## gaseous SnMe3Cl⁻, doublet, anion of: chlorotrimethyltin
ωB97X-D3(BJ) results
shortest Sn–C bond length (central atom to ligand): 2.170 Å
largest Sn–C separation between centre and ligand: 2.248 Å
R_Sn–Cl: 2.714 Å
C-Sn-C bond angle (min.): 98 degrees
maximum C-Sn-C angle: 103 degrees
min ∠C-Sn-Cl: 92 degrees

## the gas-phase dissociation OsF2⁺ → OsF + F⁺
ωB97M-V//ωB97X-D3(BJ) results
remark: not checked against measurements; includes a large, rough spin-orbit shift
dissociation energy D_0: 12.57 eV

## amorphous In-Ga-O with In:Ga = 1:1, Ga atom (neighbours O at 1.86, 1.87, 1.90, 1.94 and 2.22 Å; nearest metal Ga at 3.15 Å; 4.26 Å from the defect) at an O vacancy holding one H (charge 0; as H on metal; the missing O was bonded to 3 In; nearest metals In at 1.9 Å, In at 2.1 Å, Ga at 3.2 Å, In at 3.3 Å and In at 3.5 Å)
r2SCAN meta-GGA results
remark: a learned potential made the glass; it may ionize in a larger cell; this form is never the stable one in HSE06
s contribution to the local spin moment in the PAW sphere: 0.005 electrons
on-site p spin magnetisation within the PAW radius: 0.005 electrons
local d spin magnetization in the PAW sphere: 0.002 electrons

## gas-phase reaction Al(CH2CHCH2)I2 → AlHI2 + CH2CCH2
r2SCAN+rVV10//PBE0-D3(BJ) results
remark: the same calculation in ωB97M-V missed its lab check on main-group barriers; the saddle lies below the separated products
enthalpy barrier at 298 K for one step: 170.2 kJ/mol

## Lu-substituted polar orthorhombic Hf0.5Zr0.5O2 with Lu on 6.25% of cation sites and 1.56% of the O sites vacant to compensate it, (111) film, biaxial strain ε = 0%, one quasi-random cation arrangement in a Hf15Zr15Lu2O63 cell
r2SCAN+rVV10 results
crystal volume per cation-sublattice site: 33.77 Å^3
mean anion polar displacement (fluorite reference): 0.272 Å
(σ_xx + σ_yy)/2 with z along the plane normal, tensile positive: 0.2 GPa

## atomic H adsorbed on Mo(110) precovered with 2.3 PhEt per nm², 1.75 nm² cell, PhEt: ethylbenzene
optB88-vdW//rev-vdW-DF2 results
remark: the same calculation in rev-vdW-DF2 missed its lab check on clean surfaces; the clean surface's cell may differ in width
change in E_ads with respect to the pristine surface (positive = less strongly bound): 0.03 eV

## interstitial F in amorphous In-Zn-O with an In/Zn atomic ratio of 1/1, site where it relaxes to a fluoride ion in the -1 charge state, d(F–In) = 2.12 Å, d(F–Zn) = 2.27, 2.38 Å, E_F = E_C, μ_F = ½E(F2)
HISS results
remark: a learned potential made the glass; not checked against measurements; one site in one model
energy of formation for charge state -1: -3.51 eV

## H-covered Si(001)-2×1, reaction SiHSiH3(g) + H* → SiH2(SiH3)* (insertion in a surface bond) at a surface Ge atom next to Ge, 2.36 nm² surface cell
HSE06-D3(BJ)//r2SCAN+rVV10 results
remark: not checked against measurements; a structure isn't fully relaxed
reaction energy relative to the separated reactants: -3.25 eV

## gas-phase reaction V(iPr)4 → V(iPr)3 + iPr
a collision-limit estimate on r2SCAN-D4//PBE0-D3(BJ) results
remark: not checked against measurements
log10(k∞,max/s⁻¹) at 200 °C: 0.0
log10(k∞,max/s⁻¹) at 300 °C: 3.5
log10(k∞,max/s⁻¹) at 400 °C: 5.9

## clean Ru(0001) surface, tetrakis(dimethylamido)hafnium adsorbed on a full inhibitor layer of ethanol (bound by EtOH → C2H5O* + ½ H2; 5.7 per nm²), surface cell area 1.57 nm², p = 10 Pa
transition-state theory on rev-vdW-DF2//r2SCAN+rVV10 results
remark: not checked against measurements; with estimated vibrations
base-10 logarithm of the equilibrium fractional coverage of the intact adsorbate at 250 °C, without reactions: -10.9

## amorphous In-Zn-O with In:Zn = 5:1, O atom (neighbours Zn at 1.90 Å (which has 4 O), Zn at 2.03 Å (4 O), Zn at 2.05 Å (4 O), In at 2.23 Å (6 O); 2.38 Å from the defect) at interstitial H (charge 0; as H on metal; nearest metals Zn at 1.9 Å, Zn at 2.8 Å, Zn at 3.0 Å, In at 3.0 Å and In at 3.1 Å)
HSE06 on r2SCAN geometries results
remark: a learned potential made the glass; this form is never the stable one in HSE06
Fermi contact coupling A_iso of ¹⁷O: -43.0 MHz
oxygen-17 principal hyperfine parameter A of smallest magnitude: -27.7 MHz
principal value of A(¹⁷O) with the second-largest magnitude: -28.1 MHz
largest-magnitude principal component of the oxygen-17 hyperfine interaction: -73.1 MHz

## clean (110)-oriented RuAl surface, surface Al atom (bonded to 6 Ru and 2 Al, and to O of the adsorbate; 0.1 Å above the adsorbate-free surface's top heavy atom) beside intact adsorbed hexafluoroacetylacetone (enol), at a coverage of 1.00/nm²
PBEsol ΔSCF on r2SCAN+rVV10 geometries results
remark: its lab check passed, but had no case like this
XPS chemical shift of Al 2p3/2 from the substrate component: 0.70 eV

## gaseous SeOF2, name: difluorooxoselenium
ωB97X-D3(BJ) results
vibrational zero-point energy: 0.213 eV

## the reaction WCl6* + AlH2* → WCl5* + AlH2Cl* on W(110)
RPBE//rev-vdW-DF2 results
remark: this method puts whole depositions too far uphill
energy change of the surface reaction, each species adsorbed on its own: -3.55 eV

## gaseous HfEtCl2, name: dichloro(ethyl)hafnium
ωB97M-V//ωB97X-D3(BJ) results
Hf 5d character of the orbital vacated on vertical ionization: 64 %
Hf 6s character of the orbital vacated on vertical ionization: 29 %
weight of the vertical-ionisation hole orbital outside the span of the occupied free-atom shells: 7 %
rms radius of the orbital vacated by ionization without geometry relaxation: 1.6 Å

## intermediate in the gas-phase ligand-exchange reaction HfF4 + SiH2Cl2 → HfHF3 + SiHCl2F, on the singlet surface, new bonds made with the old ones still present
ωB97X-D3(BJ) results
entropy relative to the separated reactants at 298 K and 1 bar: -154.9 J/(mol K)
r(Hf–Si) for the extra bond linking the two reactants: 2.90 Å
Mayer bond order of the extra hafnium–silicon bond connecting the two reactant fragments: 0.19
r(Hf–Cl) for the extra bond linking the two reactants: 2.74 Å
Mayer bond order of the extra hafnium–chlorine bond connecting the two reactant fragments: 0.32
sum of Hirshfeld charges on the atoms of the first reactant: -0.08 e

## amorphous MoO3, OH coverage 4.1 nm⁻² (native MoOx model), reaction Hf(OtBu)4 → HfC16H36O4(H)* (in which the surface's O-H bond parts, with what it took from the surface in brackets; Hf(OtBu)4 = tetrakis(tert-butoxo)hafnium), 1.46 nm² supercell
rev-vdW-DF2//r2SCAN+rVV10 results
remark: not checked against measurements; one patch of a glass that a learned potential made
annealed-surface reaction energy, separated reactants to adsorbed products: -1.93 eV

## InF3(01-12), ligand transfer F* + SiCl4 → Cl* + SiFCl3, which hands Cl to a top In atom (originally bonded to 6 F), 1.17 nm² cell
r2SCAN+rVV10 results
new chlorine–indium bond length in the product: 2.55 Å

## Fe (Im-3m, cubic), shear plane (110), shear direction [1-11], remaining stresses zero
GGA-PBEsol results
strain along the plane normal under 21% shear: 3.4 %

## bare Ru(0001) versus methylated amorphous SiO2 (a model of SiOCH), with 2.8 Si-CH3 and 1.4 OH per nm², initial uptake of bis(ethylcyclopentadienyl)ruthenium after the inhibitor 3-hexyne (100 Pa; a layer with a one-molecule gap in each cell wherever it stays), precursor pressure at the surface 10 Pa
transition-state theory on r2SCAN+rVV10 (no better than guessing on published processes) results
remark: this method missed its lab check on sticking probabilities; first steps on ideal surfaces, not a film's selectivity; one patch of a glass that a learned potential made; the slab may have a lower form; this approach missed its lab check on selectivity; uptake on Ru(0001) is rough; uptake on SiOCH may be too high
log10 of the relative uptake rate on Ru(0001) versus SiOCH at 250 °C: 14.1
log10 of the relative uptake rate on Ru(0001) versus SiOCH at 350 °C: 10.9

## gas-phase dipolar dissociation e⁻ + MgF → Mg⁺ + F⁻ + e⁻
B2GP-PLYP-D3(BJ)//ωB97X-D3(BJ) results
remark: not checked against measurements
thermochemical onset at 0 K: 8.68 eV

## amorphous InGaZnO4 surface with an OH density of 6.9 nm⁻², MoO2Cl2 adsorbed on a full inhibitor layer of (dimethylamino)trimethylsilane (bound by SiMe3(NMe2) + H* → SiC3H9* + C2H7N; 3.4 per nm²), less one molecule per cell,, 1.16 nm² supercell
transition-state theory on rev-vdW-DF2//r2SCAN+rVV10 results
remark: not checked against measurements; one patch of a glass that a learned potential made; the slab has a lower form; with estimated vibrations
Arrhenius activation energy of molecular desorption at 400 °C: 0.97 eV
log10[k_des,mol (s⁻¹)] at 250 °C: 7.6
log10[k_des,mol (s⁻¹)] at 400 °C: 9.7
log10[k_des,mol (s⁻¹)] at 550 °C: 11.0

## gas-phase protolysis Ir(EtCp)(chd) + HI → Ir(chd)I + EtCpH, EtCpH: 1-ethylcyclopentadiene, chd: 1,3-cyclohexadiene
ωB97M-V//ωB97X-D3(BJ) results
remark: this method missed its lab check on activation energies; the saddle lies below the separated products
activation enthalpy ΔH‡ at 298 K for the singlet pathway from isolated reactants: 80.4 kJ/mol

## W in place of one Si atom 4.4 Å below the Co/Si-terminated CoSi(100) surface
r2SCAN+rVV10 on rescaled rev-vdW-DF2 geometries results
remark: the same calculation in rev-vdW-DF2 missed its lab check on pure metals; the slab may have a lower magnetic state; the clean slab may be magnetic
substitution energy of W for Si relative to bulk W and bulk Si: 2.40 eV

## 4H-SiC (P63mc), vacancy of C next to a vacancy of C, 4H polytype, charge +1, spin 1/2, on the hexagonal site of C and the quasi-cubic site of C, about Cs symmetry
r2SCAN on HSE06 geometries results
integrated spin density summed over all C sites: 0.34 electrons
integrated spin density summed over all Si sites: 0.66 electrons

## TiCl4/SiH2Cl2 thermal ALD process for TiSi2 on Si-terminated C49 TiSi2(021) (a < c < b setting), doses: 10 Pa for 2 s then 100 Pa for 10 s, with 5 s purges
a mean-field microkinetic model on optB88-vdW//rev-vdW-DF2 (worse than guessing on published processes) results
remark: this model missed its lab check; saturation is unsure, as dense layers rebuild the surface; no growth of TiSi2, with solid TiCl3 favoured; that may be false, as this functional puts deposition too far uphill
net Si growth per cycle at 100 °C: 0.00 atoms/nm²
net Ti growth per cycle at 100 °C: 0.00 atoms/nm²

## NiSi(010)/H/NiSi(010) sandwich (MnP-type NiSi, 7 H atoms per nm²), stack given from the bottom upwards, close-packed rows aligned
r2SCAN meta-GGA results
remark: this method missed its lab check; an idealized interface; the parted faces rebuild; a lower structure may exist
W_sep at the weakest cut: 2.75 J/m2

## an extra O atom in amorphous Ta2N, mean over cells, without zero-point energy
RPBE on rescaled r2SCAN geometries results
remark: not checked against measurements; for H in metallic glasses such barriers are mostly above the measured ones; a learned potential made the glass
energy barrier to permeation per permeating atom measured from gas-phase O2 (S = 1): -1.63 eV

## TiN(111), with a full layer of NH in the places of the next N versus amorphous SiO2 with 4.1 OH per nm², initial uptake of RuO4 with no inhibitor, precursor at 10 Pa
transition-state theory on optB88-vdW//r2SCAN+rVV10 (no better than guessing on published processes) results
remark: r2SCAN+rVV10 missed its lab check on sticking probabilities; first steps on ideal surfaces, not a film's selectivity; one patch of a glass that a learned potential made; the limits are for a further step that takes 1 s or no time; the slab has a lower form; this approach missed its lab check on selectivity; uptake on NH-covered TiN may be too high
lower limit of log10 of the uptake rate on NH-covered TiN over that on SiO2 (150 °C): 10.1
lower limit of log10 of the uptake rate on NH-covered TiN over that on SiO2 (250 °C): 9.0
lower limit of log10 of the uptake rate on NH-covered TiN over that on SiO2 (350 °C): 8.2
upper limit of log10 of the uptake rate on NH-covered TiN over that on SiO2 (150 °C): 22.2
upper limit of log10 of the uptake rate on NH-covered TiN over that on SiO2 (250 °C): 21.1
upper limit of log10 of the uptake rate on NH-covered TiN over that on SiO2 (350 °C): 20.3

## homonuclear pair of neutral zirconium atoms in isolation, lowest electronic state found, interaction energy divided by the bare nuclear Coulomb repulsion
scalar-relativistic r2SCAN results
remark: not checked against measurements
screening function Φ(R = 0.8 Å): 0.0171
screening function Φ(R = 0.9 Å): 0.0121

## amorphous In-Ga-Zn oxide (In:Ga:Zn = 2:1:2), In atom (neighbours O at 2.07, 2.10, 2.14, 2.16 and 2.24 Å; nearest metal In at 3.28 Å; 3.49 Å from the defect) at an O vacancy (charge +1; the missing O was bonded to 2 In, 1 Ga and 1 Zn; nearest metals Zn at 1.9 Å, In at 2.2 Å, Ga at 2.4 Å, In at 2.6 Å and Zn at 3.1 Å)
r2SCAN meta-GGA results
remark: a learned potential made the glass; it may ionize in a larger cell; this form is never the stable one in HSE06
s contribution to the local spin moment in the PAW sphere: 0.004 electrons
on-site p spin magnetisation within the PAW radius: 0.000 electrons
local d spin magnetization in the PAW sphere: 0.001 electrons

## gaseous Si(NMe2)4, name: tetrakis(dimethylamino)silane
binary-encounter-Bethe (BEB) theory on Hartree-Fock orbitals with an ωB97M-V threshold results
remark: not checked against measurements
σ_ion (total, electron impact, 8 eV): 0.0413 Å²
σ_ion (total, electron impact, 10 eV): 0.608 Å²
σ_ion (total, electron impact, 12 eV): 1.76 Å²
σ_ion (total, electron impact, 15 eV): 4.11 Å²
σ_ion (total, electron impact, 20 eV): 11.0 Å²
σ_ion (total, electron impact, 30 eV): 21.8 Å²